DFT results

Mg2Y2Rh4SnSi3 in No. 2, P-1 order with 42% unlike pairs by rev-vdW-DF2 (remark: doubtful: it includes the strain energy of another functional's geometry) → formation energy from the elements -0.6 eV atom⁻¹
TaVPt8 in No. 65 by r²SCAN → formation energy from the elements -0.4 eV atom⁻¹
Al2AsSb in No. 160 by PBEsol → formation energy from the elements -0.2 eV atom⁻¹
Ta2Ag in No. 69 by RPA@r2SCAN → formation energy from the elements 0.2 eV atom⁻¹
Fe2Pt3Ni3 in No. 8 by PBEsol → formation energy from the elements 0.0 eV atom⁻¹
Mo2Ir3Co3 in No. 187 by PBEsol → formation energy from the elements -0.2 eV atom⁻¹
CaAs in No. 194, started as NiAs type by LDA → formation energy from the elements -0.8 eV atom⁻¹
MnCu2Ga in No. 225, started as I4/mmm by PBEsol → formation energy from the elements 0.0 eV atom⁻¹